First-principles data

We ran PBE0@PBE on the (100) surface plane of Li₂CN₂ (I4/mmm) (t_film = 7.3 Å) and found that its EA is 0.85 eV.
When a neutral vacancy on the gallium sublattice (site 1 of 2) in MgGa₃ (I4/mmm) (magnesium-rich, 36 atoms/cell) is calculated with r²SCAN, the formation enthalpy is 0.13 eV.
When a 2D sheet of InGaSTe (R3m) (thickness of 2 layers) is calculated with rVV10, the direction-averaged hole mass mh (harmonic mean) is 1.858 m_0.
We ran DFT-LDA on Ba₆ZrO₈ (Fm-3m) (remark: doubtful: it includes the strain energy of another functional's geometry) and found that its enthalpy of formation is -3.03 eV per atom.
We ran optB88-vdW on Sc2MnRh3 (Cmmm) (remark: doubtful: it includes the strain energy of another functional's geometry) and found that its enthalpy of formation is -0.81 eV per atom.
When the (10-10) surface plane of BaIrGa₂ (R-3m) (t_film = 12.3 Å) is calculated with HSE, the work function is 3.15 eV.
When a neutral vacancy on the palladium sublattice (site 2 of 4) in HfPd₉Bi₂ (P4/mmm) (24 atoms per supercell, pure elements as reference) is calculated with r²SCAN, the formation enthalpy is 0.53 eV.
We ran r²SCAN on ZrRhSb (F-43m) and found that its polycrystalline longitudinal sound velocity is 5.359 km/s, its vt (polycrystal) is 2.871 km/s and its θD from the mean sound velocity is 347.0 K.
When neutral antisite aluminum on the gallium sublattice (site 2 of 4) in In₃Ga₄AlN₈ (Pm) (32-atom supercell) is calculated with GGA-PBEsol, the theoretical largest energy gap near the Fermi level is 0.805 eV and the theoretical E_LUMO − E_HOMO is 0.805 eV.
When Ta9Nb2 (C2/m) is calculated with r2SCAN+SOC, the volume is 18.1 Å³/atom.
When a neutral Ir-on-Sb antisite (4-fold site) in Sr2IrRh4Sb3 (P-4m2) (30-atom cell, from the pure elements) is calculated with PET-MAD-S 1.6 (machine-learned potential), the formation enthalpy is 1.76 eV.
When the (11-20) surface of MgYbGa4 (P-6m2) (4.4 Å film) is calculated with SevenNet-0 (machine-learned potential) (remark: doubtful: the cells may differ in a second way, such as a distortion that only some of them made, so their differences needn't come from the stated change), the E_surf is 0.65 J/m2.